First-principles data

At the r2SCAN+rVV10+SOC level, substitutional Sn on the Ga site (Sn_{Ga}) in InGa3PSb3 (space group R3m, No. 160) (1 in 12) (remark: doubtful: it includes the strain energy of another functional's geometry) shows a substitution energy E_sub of 1.06 eV.
At the HISS level, a (100) thin film of CoPt2Ni (about 9 Å thick ({110} on the underlying tetragonal axes), with Pd for the outermost Pt) shows a near-Fermi-level density of states (DOS, window half-width ≈ 0.2 eV) of 0.195 states/eV per atom, an electron spin polarization in an energy window around E_F of -9.23 % and a maximum local spin moment of 2.602 Bohr magnetons.
According to HSE06 hybrid DFT, hexagonal CsVCl3 (remark: not the ground state) has an enthalpy of formation of -2.04 eV atom⁻¹.
According to SCAN, substitutional Mg on the Na site (Mg_{Na}) in NaSeAsS (space group Cc, No. 9) (1 in 8) (remark: doubtful: it includes the strain energy of another functional's geometry) has a substitution energy E_sub of -0.09 eV.
At the rVV10 level, IrSnSe4 (space group C2/m) shows a lowest zone-centre optic mode frequency (negative when imaginary) of 58.18 cm-1.
At the PET-MAD-S 1.6 (machine-learned potential) level, Te substituting for As (site 2 of 2) in In6PAs2Sb3 (space group P3m1) (1 in 6) shows a substitution energy E_sub of -0.18 eV.
According to DFT (PBEsol), the (11-20) surface of HgInPSe (space group R3m) (6.3 Å film) has a surface energy σ of 0.46 J/m².
At the PET-OMAD-S (machine-learned potential) level, CsRbSrSn2S4 (space group Cm, No. 8) shows a G_H of 9.45 GPa, a Young's modulus (Voigt–Reuss–Hill average) of 24.95 GPa, a maximum zone-centre vibrational frequency of the computational cell of 291.1 cm-1, a ΔE_mix vs. C2/m Cs2SrSn2S4 and C2/m Rb2SrSn2S4 of 1.347 meV/atom, a polycrystalline Poisson's ratio ν (Hill average) of 0.320 and a longitudinal wave speed c_L in a polycrystal of 2.955 km/s.
According to HISS, V2O3 (001) (space group C2/m, No. 12) (12.9 Å film) (remark: doubtful) has an electron affinity χ of 3.90 eV.
At the DFT-LDA level, VNiGa (110) (space group I4mm, No. 107) (15.1 Å film) shows a work function of 4.69 eV.
According to HSE06 hybrid DFT, Rb2TeSeS4 (space group P1) has a Debye temperature from elastic constants of 137.1 K.
According to DFT (PBEsol), substitutional O on the S site (O_{S}) (next to 2 Mo and 1 W) in W2TiMoS8 (space group Pmm2, No. 25) (1 in 32) has a near-Fermi-level density of states (DOS, window half-width ≈ 0.4 eV) of 0.276 states/eV per atom.
At the LAK level, a neutral Fe interstitial in Na2FeSe2 (space group Ibam) (30-atom cell, from the pure elements) (remark: not the ground state; doubtful: it includes the strain energy of another functional's geometry) shows an energy of formation of 2.50 eV.
According to DFT-LDA, substitutional Mg on the In site (Mg_{In}) in Yb2Pd2In (space group P4/mbm, No. 127) (1 in 6) has a substitution energy E_sub of 0.46 eV.
According to DFT-LDA, Al2NP (010) (space group Cm, No. 8) (6.9 Å film) (remark: doubtful: it includes the strain energy of another functional's geometry) has a surface energy σ of 1.13 J/m².
At the HSE06 hybrid DFT level, Ta3NbAu8 (space group Immm, No. 71) shows a near-Fermi-level density of states (DOS, window half-width ≈ 0.4 eV) of 0.238 states/eV per atom and a ΔE_mix vs. P6/mmm NbAu2 and P6/mmm TaAu2 of -2.567 meV/atom.